With ωB97M-V/SMD//B3LYP-D4 with no outer waters, we obtain for Ge(C₆H₅O₃)(OH)₄⁻ (aq) (octahedral, singlet, ligand bound by 1 carbonyl O and 1 phenolic O; ligand, in any protonation state: maltolate) a Wiberg bond order of the Ge–O bond to the ligand's phenolic group of 0.45, a Wiberg bond order from Ge to the ligand's carbonyl O of 0.32, a lowest Wiberg index between germanium and a hydroxo ligand of 0.60 and a largest Wiberg index between germanium and any coordinated OH⁻ of 0.62.